Calculated properties

[GGA-PBEsol] NiTiCaAs2 (No. 119): atomic volume = 18.3 Å3/atom
[HSE06] Zn2CuTa (No. 123): density of states N(E) averaged over approximately EF ± 0.2 eV = 0.291 states/eV per atom, ⟨vF⟩ = 7.805 10⁵ m/s, shear modulus (VRH average) = 67.83 GPa, Young's modulus (Voigt–Reuss–Hill average) = 174.1 GPa, C11 = 251.1 GPa, C12 = 72.69 GPa
[HSE06] Co4Ru2ScZrC2 (No. 139): calculated E_gap = 0.00 eV
[HSE06] V2WC2 (No. 166), lattice parameters set to TiV2C2 values: lowest ω_opt(Γ) (< 0 if imaginary) = 160.2 1/cm